Computed values

With rev-vdW-DF2, we obtain for the band of the O-H stretch of hydrogen-bonded OH bonded to Hf and Si (one mode per cell) at the reacting site after the step O-H* + HfI4 → O-HfI3* + HI on α-cristobalite SiO₂(101) with a single-silanol density of 4.9 nm⁻² (1.6 nm² cell) (remark: not checked against measurements; the product may have lower forms) an infrared intensity (per cell, field normal to the surface) of 0.9 km/mol.